Calculated properties

- Sc3AsTe (P21/m): r²SCAN sizes of spin moments (with spin-orbit coupling, Sc) 0.17 μB
- ScTiIrO6 (P-31c): r²SCAN sizes of spin moments (with spin-orbit coupling, Ir) 0.66 μB
- Li2MnNpCl8 (P2/m): r2SCAN+U+rVV10 sizes of spin moments (with spin-orbit coupling, Mn) 4.44 μB, sizes of spin moments (with spin-orbit coupling, Np) 2.70 μB
- LaPuNI2Br (C2/m): r2SCAN+rVV10 sizes of spin moments (with spin-orbit coupling, Pu) 4.00 μB
- Cs3Nb2I9 (P63/mmc): r2SCAN+rVV10 sizes of spin moments (with spin-orbit coupling, Nb) 0.63 μB
- NiPt (P-6m2): r²SCAN sizes of spin moments (with spin-orbit coupling, Ni) 0.93 μB, sizes of spin moments (with spin-orbit coupling, Pt) 0.30 μB, net spin moment (with spin-orbit coupling) 1.15 μB per formula unit
- Mg2FeI6 (C2/m): r2SCAN+U+rVV10 sizes of spin moments (with spin-orbit coupling, Fe) 3.66 μB
- Gd4SnSe3 (I4/mmm): r2SCAN+rVV10 sizes of spin moments (with spin-orbit coupling, Gd) 7.04 μB
- K7US6 (R3): r2SCAN+rVV10 sizes of spin moments (with spin-orbit coupling, U) 1.12 μB
- Gd2ThP3 (Immm): r²SCAN sizes of spin moments (with spin-orbit coupling, Gd) 7.00 μB
- Hf2Ti4In2C (Immm): r²SCAN sizes of spin moments (with spin-orbit coupling, Ti) 0.34 μB
- Cs2NpF6 (P-3m1): r²SCAN sizes of spin moments (with spin-orbit coupling, Np) 2.44 μB
- YbV(AsO4)2 (C2/m): r2SCAN+U sizes of spin moments (with spin-orbit coupling, Yb) 0.68 μB, sizes of spin moments (with spin-orbit coupling, V) 1.38 μB, net spin moment (with spin-orbit coupling) 1.09 μB per formula unit
- Cs2NaCmCl6 (Fm-3m): r2SCAN+rVV10 sizes of spin moments (with spin-orbit coupling, Cm) 6.48 μB, net spin moment (with spin-orbit coupling) 6.83 μB per formula unit
- HfMnCu4 (F-43m): r²SCAN sizes of spin moments (with spin-orbit coupling, Mn) 4.08 μB, net spin moment (with spin-orbit coupling) 4.12 μB per formula unit
- VWMoCr (F-43m): r²SCAN sizes of spin moments (with spin-orbit coupling, V) 0.85 μB, sizes of spin moments (with spin-orbit coupling, W) 0.29 μB, sizes of spin moments (with spin-orbit coupling, Mo) 0.30 μB, sizes of spin moments (with spin-orbit coupling, Cr) 1.35 μB, net spin moment (with spin-orbit coupling) 0.43 μB per formula unit